DFT-r2SCAN gives GaRh2LaSi (space group P4/nmm) a Fermi-level density of states of 0.68 per eV per atom. DFT-r2SCAN gives La2PtAu3Ge4 (space group P-4m2) an average net Bader charge per La atom of 1.66 e, an average net Bader charge per Pt atom of -0.99 e, an average net Bader charge per Au atom of -0.94 e and an average net Bader charge per Ge atom of 0.13 e.